Computed values

HSE06 on r2SCAN geometries predicts that an O atom (bonded to 2 In and 2 Zn; to 2 In and 1 Zn without the defect; 3.57 Å from the defect) at an O vacancy (charge +2; the missing O was bonded to 1 In, 1 Ga and 1 Zn; nearest metals Ga at 2.1 Å, In at 2.4 Å, Zn at 2.4 Å, Zn at 2.8 Å and In at 3.2 Å) in low-density amorphous InGaZnO₄ (5.24 g/cm³) (remark: such values missed their lab check; a learned potential made the glass) has a C_Q(¹⁷O) of 3.62 MHz. r2SCAN on HSE06 geometries gives C on Si's site in α-quartz SiO2 in P3221 (charge +1, spin 1/2, about C1 symmetry, nucleus: Si with 4 O at 1.61 to 1.62 Å, 4.15 Å from the atom with the most spin) (remark: the isotropic part lacks core polarization) an isotropic hyperfine interaction with the ²⁹Si nucleus of -0.81 MHz and a ²⁹Si dipolar hyperfine coupling T (A∥ = a_iso + 2T) of -0.36 MHz.